DFT results

formula  space group  case  theory  result  measured
Ba2Au3Zn4Ge  P-4m2  neutral Zn vacancy (site 2 of 3), 30-atom cell  HSE06  density of states N(E) averaged over approximately E_F ± 0.4 eV 0.361 states/eV per atom  -
Ti2Co2Cu  P4/mbm, No. 127  (100) slab, 10.0 Å thick film  PBEsol  γ_surf 2.42 J/m²  -
Ba3Pd2Zn4  C2/m, No. 12  Li dopant on a Zn site (Li_Zn) (next to 1 Pd and 2 Zn), 1/12 substitution  r2SCAN  ΔE_sub 0.35 eV  -
RbTlIn2I4  P2/m, No. 10  -  mBEEF  conduction-band effective mass 0.39 m_0  -
La2Y4Sn3O2  I4/mmm, No. 139  (101) slab, 4.6 Å thick film  HSE06  density of states N(E) averaged over approximately E_F ± 0.2 eV 0.688 states/eV per atom  -
Zr4VCN4  I4mm  (110) surface, 9.0 Å film  HSE06  calculated electronic band gap 0.00 eV  -
YbNi2AsP  Fmm2, No. 42  -  MACE-MPA-0 (machine-learned potential)  cell volume per atom 15.1 Å³ per atom  -
CuAlSnSe4  I-4, No. 82  Ge dopant on a Sn site (Ge_Sn), 1/5 substitution  HSE06  calculated maximum gap around the Fermi energy 1.866 eV; calculated energy gap between occupied and unoccupied states 1.866 eV  undoped CuAlSnSe4 (tetragonal): band gap 1.9 eV